Simulation summary

TaMoCN (P3m1, No. 156) by DFT (PBEsol) -> lattice constant a 2.905 Å, lattice constant c 5.746 Å, density 11.98 g/cm³, mean distance to the nearest neighbour 2.184 Å
antifluorite dimagnesium stannide (Fm-3m, No. 225), +2% biaxial strain in the (001) plane, other dimensions held by PW91+SOC -> calculated band gap 0.00 eV; vs lab value: unstrained Mg2Sn (antifluorite, Fm-3m): band gap 0.21 eV (298 K)
InScAl2N4 (R-3m, No. 166) by DFT (PBE) (remark: doubtful: it includes the strain energy of another functional's geometry) -> energy of formation -0.90 eV/atom
C15 NaPt2 by DFT (PBEsol) -> lattice constant a 7.476 Å, density 13.14 g/cm³, mean distance to the nearest neighbour 2.795 Å; vs lab value: a = 7.48 Å (C15 Cu2Mg type)